Computed values

cubic SrTiO3 in Pm-3m, +0.5% uniaxial strain along [111]
functional: SevenNet-l3i5 (machine-learned potential)
lowest zone-center optical phonon frequency (negative if imaginary): -130.9 cm-1

MoN2Nb in P4/mmm, no. 123
functional: MACE-MPA-0 (machine-learned potential)
lowest zone-center optical phonon frequency (negative if imaginary): -252.1 cm-1

Mg4SeTe3 in P3m1, +1% biaxial strain in the (0001) plane
functional: GGA-PBE
lowest zone-center optical phonon frequency (negative if imaginary): 32.09 cm-1
mean clamped-ion dielectric constant: 5.339
long-wavelength refractive index n∞ averaged over polarisation directions: 2.311

GeMoSi in I4mm, no. 107
functional: GGA-PBE
lowest zone-center optical phonon frequency (negative if imaginary): 192.2 cm-1

Pb2SSe in R-3m
functional: MACE-MPA-0 (machine-learned potential)
lowest zone-center optical phonon frequency (negative if imaginary): 37.57 cm-1

In2SSe, two-dimensional crystal
functional: AM05
lowest zone-center optical phonon frequency (negative if imaginary): 39.38 cm-1

HfO2PbS in P4/mmm, no. 123
functional: GGA-PBE
lowest zone-center optical phonon frequency (negative if imaginary): -142.6 cm-1

Al8Cu3Ir in C2, no. 5
functional: SevenNet-0 (machine-learned potential)
lowest zone-center optical phonon frequency (negative if imaginary): 48.90 cm-1

Au5K in P6/mmm, no. 191
functional: LDA
lowest zone-center optical phonon frequency (negative if imaginary): 62.96 cm-1

CaZnAsI in Pmm2
functional: MACE-MPA-0 (machine-learned potential)
lowest zone-center optical phonon frequency (negative if imaginary): 15.56 cm-1

Ge13Sn in Cm, no. 8
functional: SevenNet-l3i5 (machine-learned potential)
lowest zone-center optical phonon frequency (negative if imaginary): 52.33 cm-1

LiNbO3-type zinc metatitanate in R3c, no. 161
functional: GGA-PBEsol
lowest zone-center optical phonon frequency (negative if imaginary): 123.0 cm-1

B8MnMo in P2/m, no. 10
functional: PET-OMat-S (machine-learned potential)
lowest zone-center optical phonon frequency (negative if imaginary): 148.2 cm-1

HfZrSe4 in I-4m2, -3% uniaxial strain along [001]
functional: PET-OMat-S+D3(BJ) (machine-learned potential)
lowest zone-center optical phonon frequency (negative if imaginary): 34.90 cm-1

MgO7Sn2Sr2 in P-421m, no. 113
functional: SevenNet-0 (machine-learned potential)
lowest zone-center optical phonon frequency (negative if imaginary): -65.35 cm-1

In4SSe2Te in Cm, no. 8
functional: PET-OMat-S (machine-learned potential)
lowest zone-center optical phonon frequency (negative if imaginary): -32.49 cm-1

rutile nickel fluoride in P42/mnm, no. 136
functional: CHGNet 0.3.0 (machine-learned potential)
lowest zone-center optical phonon frequency (negative if imaginary): 65.00 cm-1

TiAl in P4/nmm, -1% uniaxial strain along [100]
functional: GGA-PBEsol
lowest zone-center optical phonon frequency (negative if imaginary): 99.75 cm-1

CdHgTe2 in R3m, no. 160
functional: GGA-PBEsol
lowest zone-center optical phonon frequency (negative if imaginary): 24.04 cm-1

sodium nitrite (NaNO2) in Imm2, no. 44, +1.6% uniaxial strain parallel to [001]
functional: MACE-MPA-0+D3(BJ) (machine-learned potential)
lowest zone-center optical phonon frequency (negative if imaginary): 135.0 cm-1

tetragonal lead titanate in P4mm, no. 99, -0.8% uniaxial strain parallel to [110]
functional: r²SCAN
lowest zone-center optical phonon frequency (negative if imaginary): 97.82 cm-1

Ga2SeTe2, two-dimensional crystal
functional: PET-OMat-S (machine-learned potential)
lowest zone-center optical phonon frequency (negative if imaginary): -91.02 cm-1

Ba2MoO6Zn in Fm-3m, no. 225, pressure: 16 GPa
functional: r²SCAN
lowest zone-center optical phonon frequency (negative if imaginary): 141.8 cm-1
mean clamped-ion dielectric constant: 5.024
long-wavelength refractive index n∞ averaged over polarisation directions: 2.241
birefringence n∥ − n⊥ relative to the optic axis: 0.000

germanium monosulfide (GeS), two-dimensional crystal
functional: PET-OMat-S (machine-learned potential)
lowest zone-center optical phonon frequency (negative if imaginary): 87.86 cm-1

yttrium orthoaluminate (YAlO3) in R32, no. 155, +2.4% uniaxial strain parallel to [1-100]
functional: MACE-MPA-0 (machine-learned potential)
lowest zone-center optical phonon frequency (negative if imaginary): 123.7 cm-1

Fe2Pd in P-6m2, no. 187
functional: SevenNet-l3i5 (machine-learned potential)
lowest zone-center optical phonon frequency (negative if imaginary): 48.25 cm-1

CdHgSSe in P3m1, no. 156
functional: GGA-PBEsol
lowest zone-center optical phonon frequency (negative if imaginary): 26.84 cm-1

ClCsIK in R3m, no. 160, [1-100]–[0001] shear strain: +1.12%
functional: GGA-PBE
lowest zone-center optical phonon frequency (negative if imaginary): 47.39 cm-1
mean clamped-ion dielectric constant: 2.598
long-wavelength refractive index n∞ averaged over polarisation directions: 1.612

anatase TiO2 in I41/amd, -2.4% uniaxial strain along [001]
functional: GFN1-xTB (tight binding)
lowest zone-center optical phonon frequency (negative if imaginary): 44.46 cm-1

hexagonal close-packed niobium
functional: PET-OMAD-S (machine-learned potential)
lowest zone-center optical phonon frequency (negative if imaginary): -58.40 cm-1

AlIrNiRu in R3m, no. 160
functional: SevenNet-l3i5 (machine-learned potential)
lowest zone-center optical phonon frequency (negative if imaginary): 76.13 cm-1

gamma-silicon nitride
functional: GGA-PBEsol
lowest zone-center optical phonon frequency (negative if imaginary): 309.2 cm-1
mean clamped-ion dielectric constant: 5.314
expt.: Si3N4 (amorphous): electronic permittivity 4.2